Calculations on orthorhombic Ba2LaCu3O7 with r2SCAN+rVV10 (remark: doubtful) yield a density of electronic states g(E) within roughly 0.4 eV on either side of the Fermi level of 0.314 states/eV per atom.
Calculations on WMo2VTe8 (space group Pm) with rev-vdW-DF2 yield a density of electronic states g(E) within roughly 0.4 eV on either side of the Fermi level of 0.412 states/eV per atom.
Calculations on Si3Sb4 (space group P6_3/m) (+3% [1-100] uniaxial strain) with TPSS (remark: doubtful) yield a density of electronic states g(E) within roughly 0.4 eV on either side of the Fermi level of 0.297 states/eV per atom.
With PW91, we obtain for ZrW5N6 (space group P-31m) (+0.5% uniaxial strain along [1-100]) a density of electronic states g(E) within roughly 0.4 eV on either side of the Fermi level of 0.436 states/eV per atom.
Calculations on Co4Ge7Si (space group C2) with RPBE yield a density of electronic states g(E) within roughly 0.4 eV on either side of the Fermi level of 0.418 states/eV per atom.
Calculations on HfTi3Se5O3 (space group Pmm2) (pressure: 3 GPa) with PBEsol yield a density of electronic states g(E) within roughly 0.4 eV on either side of the Fermi level of 0.255 states/eV per atom.
Calculations on YScV2Si4S4 (space group I4mm) (+0.8% equibiaxial strain in (001)) with PBEsol yield a density of electronic states g(E) within roughly 0.4 eV on either side of the Fermi level of 0.452 states/eV per atom, a ΔE vs. the undeformed cell of 1.566 meV atom⁻¹ and a mean in-plane stress (negative in compression) of 2.123 GPa.
Calculations on Ba3Ag2 (space group R-3) with PBEsol yield a density of electronic states g(E) within roughly 0.4 eV on either side of the Fermi level of 0.909 states/eV per atom.
Calculations on HfTi2C3 (space group C2/m) (-1% uniaxial strain along [100]) with PBE (remark: doubtful: the k-mesh, or the interpolation on it, may be too coarse) yield a density of electronic states g(E) within roughly 0.4 eV on either side of the Fermi level of 0.162 states/eV per atom.
With vdW-DF-C09, we obtain for W2MoVS8 (space group Pmm2) (-2% [001] uniaxial strain) a density of electronic states g(E) within roughly 0.4 eV on either side of the Fermi level of 0.244 states/eV per atom.
With PBE, we obtain for FeCo3S8 (space group R-3) a density of electronic states g(E) within roughly 0.4 eV on either side of the Fermi level of 0.457 states/eV per atom, a spin polarization near E_F of 54.99 % and a largest local spin magnetic moment μ_spin of 0.841 μB.
With r2SCAN, we obtain for pyrite-type PtBi2 (space group Pa-3) a density of electronic states g(E) within roughly 0.4 eV on either side of the Fermi level of 0.328 states/eV per atom and an energy relative to the P31m phase of -42.62 meV atom⁻¹.
When VMn2Al (L21, Fm-3m) is measured, the ordered moment is 1.5 μB (for Mn, 298 K, neutron powder diffraction). With PBE, we obtain for VMn2Al (space group Pm-3m) (remark: doubtful) a density of electronic states g(E) within roughly 0.4 eV on either side of the Fermi level of 0.765 states/eV per atom, a largest local spin magnetic moment μ_spin of 1.376 μB and a configurational energy (Fm-3m ordering taken as zero) of 30.47 meV atom⁻¹.
Calculations on InB2P3 (space group Cmcm) with PBEsol (remark: doubtful) yield a density of electronic states g(E) within roughly 0.4 eV on either side of the Fermi level of 0.267 states/eV per atom.
With PBEsol, we obtain for ZrNb3O8 (space group Pmm2) a density of electronic states g(E) within roughly 0.4 eV on either side of the Fermi level of 0.266 states/eV per atom.
With r2SCAN, we obtain for TaNb3O8 (space group Cmmm) (+0.5% [001] uniaxial strain) a density of electronic states g(E) within roughly 0.4 eV on either side of the Fermi level of 0.325 states/eV per atom, a ΔE vs. the undeformed cell of 0.116 meV atom⁻¹ and a uniaxial stress (tension positive) of 0.893 GPa.